- Ni5SrP2 [Immm, orthorhombic], compare: mixture: DFT (LDA) volume in LDA 12.87 Å³ per atom, formation energy in LDA -0.648 eV per atom, largest moment on an atom in LDA 0.00 μB